compound, symmetry, system, theory, remark, result
In₄AsSb₃, I4̄2m, -, DFT-PBEsol, -, ΔEf -0.10 eV/atom
MnNi₂Ga₃, P4/mmm, "(110) surface, 7.7 Å slab", DFT-PBEsol, -, surface energy σ 1.47 J m⁻²
Nb₅SnGe₂, Fmmm, "neutral native tin interstitial, 32-site supercell, all Δμ = 0 relative to the elemental phases", r2SCAN+D3(BJ)-ATM, -, formation energy 5.31 eV
dizirconium carbide, R3̄m, "(112̄0) surface, 5.0 Å slab", DFT-HSE06, doubtful: it includes the strain energy of another functional's geometry, surface energy σ 2.60 J m⁻²